## TaNbSb2 in Cc
PBEsol results
ρ: 10.39 g/cm³
average nearest-neighbor distance: 2.772 Å
a: 10.46 Å
b-axis lattice constant: 10.46 Å
unit-cell edge length c: 6.582 Å
lattice angle β of the conventional cell: 113.4 deg

## γ-Cu<sub>5</sub>Zn<sub>8</sub>, -0.5% (001) biaxial strain
PBE results
ρ: 8.010 g/cm³
average nearest-neighbor distance: 2.541 Å
min. Cu–1NN distance: 2.528 Å
longest Cu bond length in the first coordination shell: 2.840 Å
lattice strain perpendicular to the (001) planes: 0.445 %

## V4GaTe8 in F-43m
r²SCAN results
ρ: 6.195 g/cm³
average nearest-neighbor distance: 2.662 Å
a: 11.15 Å
average Te-site bond length (first coordination sphere): 2.756 Å

## Ga<sub>3</sub>Sb<sub>2</sub>N in #9
PBEsol results
ρ: 6.099 g/cm³
average nearest-neighbor distance: 2.195 Å
a: 6.771 Å
b-axis lattice constant: 11.88 Å
unit-cell edge length c: 6.613 Å
lattice angle β of the conventional cell: 107.2 deg

## TiGe<sub>2</sub>O<sub>6</sub> in #21
PBEsol results
ρ: 3.015 g/cm³
average nearest-neighbor distance: 1.747 Å
a: 5.412 Å
b-axis lattice constant: 9.735 Å
unit-cell edge length c: 6.045 Å
average nearest-neighbor distance at the 4-coordinate Ti site: 1.798 Å

## Co<sub>2</sub>Ni<sub>2</sub>PbGe in #156
PBEsol results
ρ: 10.99 g/cm³
average nearest-neighbor distance: 2.380 Å
a: 4.022 Å
unit-cell edge length c: 5.553 Å
average nearest-neighbor distance at the 11-coordinate Pb site: 2.737 Å

## InBNSb in #160
PBE results
ρ: 6.094 g/cm³
average nearest-neighbor distance: 1.903 Å
a: 3.669 Å
unit-cell edge length c: 18.33 Å
average B-site bond length (first coordination sphere): 1.516 Å

## CoRuSi<sub>2</sub> in #99
PBE results
ρ: 7.254 g/cm³
average nearest-neighbor distance: 2.337 Å
a: 3.079 Å
unit-cell edge length c: 5.218 Å
average nearest-neighbor distance at the 6-coordinate Ru site: 2.481 Å

## NiBNP in #187
rev-vdW-DF2 results
ρ: 3.472 g/cm³
average nearest-neighbor distance: 1.818 Å
a: 3.148 Å
unit-cell edge length c: 6.378 Å
average nearest-neighbor distance at the 3-coordinate Ni site: 1.818 Å

## Sr2HfFeO6 in P4/mmm
PBEsol results
ρ: 6.900 g/cm³
average nearest-neighbor distance: 2.081 Å
a: 5.494 Å
unit-cell edge length c: 4.031 Å
average nearest-neighbor distance at the 6-coordinate Hf site: 2.025 Å

## SrO in P4/nmm
rev-vdW-DF2 results
ρ: 5.165 g/cm³
average nearest-neighbor distance: 2.452 Å
a: 4.429 Å
unit-cell edge length c: 3.396 Å
average nearest-neighbor distance at the 4-coordinate Sr site: 2.452 Å
measured: SrO (cubic, Fm-3m): density 4.99 g/cm³ (single crystal, 300 K)

## ThSn in Pm-3m
r²SCAN results
ρ: 9.974 g/cm³
average nearest-neighbor distance: 3.360 Å
a: 3.880 Å
average nearest-neighbor distance at the 8-coordinate Sn site: 3.360 Å

## HfSnSe<sub>4</sub> in #164
PBE+D3(BJ) results
ρ: 6.772 g/cm³
average nearest-neighbor distance: 2.696 Å
a: 3.773 Å
unit-cell edge length c: 12.19 Å
average nearest-neighbor distance at the 6-coordinate Hf site: 2.682 Å

## Fe2IrPdNi4 in No. 47
PBEsol results
ρ: 11.37 g/cm³
average nearest-neighbor distance: 2.488 Å
a: 3.657 Å
b-axis lattice constant: 3.710 Å
unit-cell edge length c: 6.943 Å
average nearest-neighbor distance at the 12-coordinate Ir site: 2.602 Å

## Cr<sub>2</sub>CoPd in #123
PBE results
remark: doubtful
ρ: 9.187 g/cm³
average nearest-neighbor distance: 2.508 Å
a: 2.554 Å
unit-cell edge length c: 7.467 Å
average nearest-neighbor distance at the 13-coordinate Cr site: 2.650 Å

## Ti2MoRu3Si3 in Amm2
r²SCAN results
ρ: 7.554 g/cm³
average nearest-neighbor distance: 2.476 Å
a: 3.591 Å
b-axis lattice constant: 10.86 Å
unit-cell edge length c: 6.531 Å
average nearest-neighbor distance at the 11-coordinate Ti site: 2.774 Å

## Sr<sub>2</sub>MnVO<sub>6</sub> in #123
PBEsol results
ρ: 5.706 g/cm³
average nearest-neighbor distance: 2.040 Å
a: 3.822 Å
unit-cell edge length c: 7.512 Å
average nearest-neighbor distance at the 12-coordinate Sr site: 2.688 Å

## BaSrHfNbO<sub>6</sub> in #216
PBE results
ρ: 6.950 g/cm³
average nearest-neighbor distance: 2.220 Å
a: 8.272 Å
average nearest-neighbor distance at the 6-coordinate Nb site: 2.036 Å

## ZrWO<sub>5</sub> in #5, ordered variant in C2
PBE results
ρ: 5.721 g/cm³
average nearest-neighbor distance: 1.890 Å
a: 8.721 Å
b-axis lattice constant: 13.70 Å
unit-cell edge length c: 5.474 Å
lattice angle β of the conventional cell: 109.0 deg

## CdHg2Se3 in Cm
PBEsol results
ρ: 7.235 g/cm³
average nearest-neighbor distance: 2.645 Å
a: 7.502 Å
b-axis lattice constant: 12.99 Å
unit-cell edge length c: 7.498 Å
lattice angle β of the conventional cell: 109.5 deg

## Hf<sub>3</sub>WO<sub>8</sub> in #38
PBE results
ρ: 10.71 g/cm³
average nearest-neighbor distance: 2.065 Å
a: 3.573 Å
b-axis lattice constant: 7.170 Å
unit-cell edge length c: 10.26 Å
average nearest-neighbor distance at the 4-coordinate W site: 2.043 Å

## Ta<sub>3</sub>VO<sub>10</sub> in #6
PBE results
ρ: 6.550 g/cm³
average nearest-neighbor distance: 1.888 Å
a: 3.866 Å
b-axis lattice constant: 3.832 Å
unit-cell edge length c: 12.90 Å
lattice angle β of the conventional cell: 90.24 deg

## Fe<sub>13</sub>Ni<sub>3</sub> in #123
PBE results
ρ: 8.058 g/cm³
average nearest-neighbor distance: 2.469 Å
a: 5.694 Å
unit-cell edge length c: 5.734 Å
average nearest-neighbor distance at the 8-coordinate Ni site: 2.473 Å

## bcc Ir
PBEsol results
ρ: 21.94 g/cm³
average nearest-neighbor distance: 2.664 Å
a: 3.076 Å
minimum nearest-neighbour distance for Ir: 2.664 Å
measured: Ir (ccp, Fm-3m): density 22.65 g/cm³ (293 K)